Crystal; Space group; Theory; Remark; Energy of mixing ΔE_mix (reference states: YRe2SiC and YRe2SiB, both in space group Cmcm) [meV per atom]
BCRe4Si2Y2; #12; PBEsol; doubtful: the cell and its end members may not have kept one structure; -10.48